Zr2InAl in I-4m2, (1 0 0) surface, 8.3 Å film
functional: DFT (r2SCAN)
surface energy: 1.67 J/m²

NdCoSi3 in I4mm, (1 0 0) surface, 6.1 Å film
functional: DFT-PBEsol
surface energy: 1.57 J/m²

Pd2TeSe6 in P-31m, (0001) surface, 9.7 Å film
functional: HISS
remark: doubtful: it includes the strain energy of another functional's geometry
surface energy: 0.03 J/m²

HfAgZn in P-62m, (10-10) surface, 6.7 Å film
functional: BEEF-vdW
remark: doubtful: it includes the strain energy of another functional's geometry
surface energy: 1.46 J/m²

TaNb2Mo3 in P4/mmm, (1 0 1) surface, 9.1 Å film
functional: SevenNet-0 (machine-learned potential)
surface energy: 2.90 J/m²

MgRh2In in Fm-3m, (1 1 0) surface, 4.4 Å film
functional: DFT (r2SCAN)
surface energy: 1.63 J/m²

Mg3ZrAu2 in Pmc21, (110) surface, 8.1 Å film
functional: PET-OMAD-S (machine-learned potential)
surface energy: 1.27 J/m²

KTlAu2Te2 in P-3m1, (11-20) surface, 4.7 Å film
functional: hybrid DFT (HSE06)
remark: doubtful: it includes the strain energy of another functional's geometry
surface energy: 0.15 J/m²

SrMgPd4Sn2 in R-3m, (11-20) surface, 4.5 Å film
functional: DFT (r2SCAN)
surface energy: 0.93 J/m²

Y2FeIrGa4 in Amm2, (010) surface, 8.4 Å film
functional: DFT (r2SCAN)
remark: not the ground state
surface energy: 1.55 J/m²

TiCo3 in I4/mmm, (1 0 0) surface, 3.6 Å film
functional: MEAM (force field)
surface energy: 2.49 J/m²

AuCu8 in I4/mmm, (1 0 0) surface, 11.6 Å film
functional: PET-OMAD-S (machine-learned potential)
surface energy: 1.84 J/m²

Ag3Sn in P63/mmc, (0001) surface, 9.5 Å film
functional: WC
remark: doubtful: it includes the strain energy of another functional's geometry
surface energy: 0.78 J/m²

Sc2InAl2N5 in Imm2, (0 1 0) surface, 6.6 Å film
functional: DFT (r2SCAN)
surface energy: 1.09 J/m²

MgCN2 in Pnma, (010) surface, 8.1 Å film
functional: DFT-PBEsol
surface energy: 0.77 J/m²

Sr3In2As4 in C2/m, (110) surface, 12.1 Å film
functional: HSE12s
remark: doubtful: it includes the strain energy of another functional's geometry
surface energy: 0.55 J/m²

BaSrZn2SiSn in P3m1, (11-20) surface, 6.7 Å film
functional: MACE-MPA-0 (machine-learned potential)
surface energy: 0.70 J/m²

V6Ga2C in I4/mmm, (101) surface, 8.8 Å film
functional: SG4
remark: doubtful: it includes the strain energy of another functional's geometry
surface energy: 2.56 J/m²

VCoNi2Si5 in Imm2, (0 1 0) surface, 7.6 Å film
functional: DFT (r2SCAN)
surface energy: 1.83 J/m²

Y2Al3Si2 in C2/m, (1 0 0) surface, 14.9 Å film
functional: DFT-PBEsol
surface energy: 1.39 J/m²

ScRu2P2 in I4/mmm, (1 0 0) surface, 4.0 Å film
functional: DFT-PBEsol
surface energy: 2.15 J/m²

ZrNbNO3 in P21, (100) surface, 14.9 Å film
functional: HISS
remark: doubtful: it includes the strain energy of another functional's geometry
surface energy: 1.43 J/m²

CaRh2Ge2 in I4/mmm, (1 0 0) surface, 8.2 Å film
functional: DFT (r2SCAN)
surface energy: 1.53 J/m²

WZnAl2 in I-4m2, (1 0 0) surface, 3.7 Å film
functional: r2SCAN+D3(BJ)
surface energy: 2.60 J/m²